| crystal | symmetry | method | L* (CIELAB colour) | a* (CIELAB colour) | CIELAB b* | CIELAB chroma |
|---|---|---|---|---|---|---|
| CaPdZnGe2 | I-4m2 | r2SCAN meta-GGA | 71 | 4 | -5 | 7 |
| YGaGe (yttrium gallium germanide) | I4_1md | r2SCAN meta-GGA | 78 | 0.00 | 6 | 6 |
| Nb4SiC2As | P-6m2 | r2SCAN meta-GGA | 77 | 2 | 3 | 4 |
| intermetallic Sc6Rh7Ga16 | Fm-3m | r2SCAN meta-GGA | 77 | -2 | 8 | 8 |